Simulation summary

optB86b-vdW on r2SCAN geometries predicts that Au solute in cubic hafnium carbide (No. 225) (rich limits set by the pure elements or spontaneous vacancies, ignoring other compounds) (remark: not checked against measurements) has an equilibrium activation energy of diffusion as an interstitial, from its most stable site (Hf-rich) of 8.00 eV and an equilibrium activation energy of diffusion as an interstitial, from its most stable site (C-rich) of 6.58 eV. r2SCAN gives an In atom (bonded to 5 O; 3.62 Å from the defect) at an O vacancy holding one H (charge +1; as H on metal; the missing O was bonded to 3 In and 1 Ga; nearest metals Ga at 1.9 Å, In at 2.1 Å, In at 2.3 Å, In at 2.7 Å and In at 3.6 Å) in amorphous indium-gallium oxide (1:2 In:Ga) (remark: such values missed their lab check, which had only other elements; a learned potential made the glass) a quadrupole coupling C_Q of ¹¹⁵In of 196 MHz and a field-gradient asymmetry η of 0.61. DD-r2SCAN gives a defect pair of a substitutional Au dopant and an interstitial Na atom (Au(Si)–Na(i)) in diamond cubic silicon (No. 227) (net spin 1 μB at charge +1 and 0 μB at charge 0) (remark: the spin is unsure; such values missed their lab check) a relaxation energy (charge +1, from the geometry of charge 0) of 0.12 eV, a Huang Rhys factor (charge +1, from the geometry of charge 0) of 5.8, an effective phonon energy (charge +1, along the +1/0 configuration coordinate) of 20 meV, a relaxation energy (charge 0, from the geometry of charge +1) of 0.12 eV, a Huang Rhys factor (charge 0, from the geometry of charge +1) of 5.8 and an effective phonon energy (charge 0, along the +1/0 configuration coordinate) of 20 meV. r2SCAN+rVV10 predicts that a surface Hf atom (bonded to 6 O, and to Cl of the adsorbate; 1.1 Å below the adsorbate-free surface's top heavy atom) beside reacted HCl (split into Cl (on Hf) and H (on O)) on OH-terminated m-HfO2(001) (7.6 bridging OH nm⁻²) (coverage 0.95 per nm²) (remark: other products may be lower) has a shortest bond length Hf-O of 2.05 Å, a longest bond length Hf-O of 2.25 Å and a bond length Hf-Cl (to the adsorbate) of 2.58 Å. rev-vdW-DF2 predicts that the process that consumes Co(CH2CHCH2)(CO)3(g) and 3 O3(g) and evolves 6 CO2(g) and 5/2 H2(g) per atom of solid cobalt deposited (remark: this method missed its lab check, putting depositions too far uphill) has an electronic reaction energy of -22.91 eV, a reaction free energy with each gas at 1 bar (200 °C) of -25.62 eV, a reaction free energy with each gas at 1 bar (300 °C) of -26.12 eV and a reaction free energy with each gas at 1 bar (400 °C) of -26.63 eV. ωB97M-V/SMD//B3LYP-D4 gives the aqueous oxidation of the Si-Si bond of SiH(OH)-Si on an edge of a ten-atom cage cut from silicon and capped with H, as on a (100) face (a cluster model of silicon) by H2SO5 (3 further explicit waters, etchant at 1 mol/L, its parts already together, multistep oxidation) (remark: this method missed its lab check) a Gibbs energy of the reactant complex relative to the separated reactants (25 °C) of 17.7 kJ/mol, a Gibbs energy of the first transition state relative to the separated reactants (Si-O forms and 2 H transfers, 25 °C) of 95.1 kJ/mol, a Gibbs energy of the intermediate relative to the separated reactants (adduct, 25 °C) of 90.6 kJ/mol, a Gibbs energy of the second transition state relative to the separated reactants (Si-O forms, Si-Si breaks, O-O breaks and H transfer, 25 °C) of 104.0 kJ/mol and a Gibbs energy of the product complex relative to the separated reactants (25 °C) of -484.8 kJ/mol. r2SCAN+rVV10 gives the reaction O-H* + Ta(NMe2)5 → O-Ta(NMe2)4* + HNMe2 (first ligand exchange) on hydroxylated anatase TiO2(001) (4.7 terminal OH nm⁻²) (1.28 nm² cell) (remark: this method missed its lab check on barriers; no saddle was found; the barrier from the intact adsorbed state is unknown) an activation barrier (from the start of the path) of 0.00 eV and an overall barrier (largest rise from any state to a later one, desorption included) of 0.83 eV. r2SCAN+rVV10 predicts that a free-standing (001) film of 6 cation layers cut from polar orthorhombic (Pca21) ZrO2 (polar axis c, bare, faces named by its polarization as cut) (remark: not checked against measurements; the film left that phase as it relaxed, and what it became depends on the search) has an excess stress per face along the cell's 5.06 Å edge (positive if tensile) of 0.82 N/m, an excess stress per face perpendicular to the cell's 5.06 Å edge (positive if tensile) of 4.58 N/m and a magnitude of the shear excess stress per face along the cell's 5.06 Å edge of 5.12 N/m. HSE06 on r2SCAN geometries gives a Zn atom (bonded to 4 O; 3.50 Å from the defect) at interstitial H (charge +1; as a hydroxyl; nearest metals Zn at 2.3 Å, Zn at 2.5 Å, Zn at 2.5 Å, Zn at 2.6 Å and Zn at 2.7 Å) in amorphous gallium-zinc oxide (1:5 Ga:Zn) (remark: such values missed their lab check; a learned potential made the glass) a quadrupole coupling C_Q of ⁶⁷Zn of -22.5 MHz. r2SCAN predicts that Pd migration by the interstitial mechanism in HfN (Fm-3m) has a Bader charge of Pd (in the lowest state) of -1.34 e, a magnetic moment of Pd (in the lowest state) of 0 μB, a relaxation volume (in the lowest state) of 26.3 Å³, a shortest Pd-N distance (in the lowest state) of 2.00 Å and a shortest Pd-Hf distance (in the lowest state) of 2.41 Å. optB88-vdW//rev-vdW-DF2 predicts that the reaction Sc(N(CH3)2)3* → Sc(N(CH3)2)2* + N(CH3)2* on Al/Sc-terminated Al3Sc(111) precovered with 5.4 C2H5 per nm² (2.03 nm² cell) (remark: the same calculation in rev-vdW-DF2 missed its lab check on clean surfaces' barriers; the layer rearranges into a higher form than its reference, and a lower one may exist; it binds differently on the clean surface) has an energy of the transition state less that on the clean surface, both relative to the gas of 2.77 eV. r2SCAN gives migration of the Ar interstitial in cubic platinum (No. 225) (at rest Ar takes a site of Pt and pushes that atom out, at the highest saddle for diffusion in three dimensions, Ar next to 4 Pt) (remark: run without spin, though r2SCAN would give the crystal moments) a shortest Ar-Pt distance of 2.21 Å, a distance of Ar from the nearest ideal Pt site of 1.57 Å and a length of Ar's hop of 0.72 Å.